Simulation summary

Q: What does DFT-PBEsol give for the (100) surface of DyIr2Si2 (space group I4/mmm) (4.0 Å film)?
A: The surface formation energy is 2.23 J m⁻².

Q: What does DFT (LDA) give for a nanosheet of Zr2TiSe3Te3 (space group #8) (1 layer)?
A: The D(E) averaged from about 0.2 eV below to about 0.2 eV above EF is 0.286 states/eV per atom.